PBEsol on rescaled r²SCAN geometries predicts that the substitutional-interstitial Al-C pair (Al on the Ir site) in cubic Ir (Fm3̄m) (separated by 4.33 Å, 1 host atom adjacent to both, 6 Ir around C, 108-site supercell) (remark: not checked against measurements; the interaction reaches far, so further shells and periodic images may matter) has a pair binding energy (positive when binding is favorable) of 0.067 eV. r²SCAN+rVV10 predicts that an isolated Ni atom on unsupported graphene with a divacancy whose rim has 4 C sites occupied by O (remark: this method missed its lab check) has an E_ads at the most favorable site, referenced to the isolated atom, positive for binding of 1.95 eV, an E_f at the lowest-energy site (μ_Ni = bulk Ni) of 2.90 eV and a ΔE_min (ref. adatom on pristine sheet) of -0.76 eV.